Task: estimate the DFT (r2SCAN) result for rhombohedral Gd-Mn-Al compound Gd₂MnAl₃ [R3̄m].
Answer: density ρ 6.10 g cm⁻³, energy relative to competing phases 12 meV/atom, atomization energy per atom 4.16 eV per atom and density of states at the Fermi energy 0.51 per eV per atom

Q: What does DFT (r2SCAN) give for monoclinic Rb₆Si₈O₁₉ [C2]?
A: The density ρ is 2.55 g cm⁻³, the energy relative to competing phases is 106 meV/atom and the atomization energy per atom is 5.58 eV per atom.

Task: estimate the r2SCAN+rVV10 result for ZnCo2Se4 [P3m1].
Answer: density ρ 5.84 g cm⁻³, energy relative to competing phases 156 meV/atom, atomization energy per atom 3.54 eV per atom and density of states at the Fermi energy 0.41 per eV per atom

Task: estimate the DFT (r2SCAN) result for triclinic zirconium molybdenum sulfide (ZrMo₆S₈) [P1].
Answer: density ρ 5.39 g cm⁻³ and atomization energy per atom 5.17 eV per atom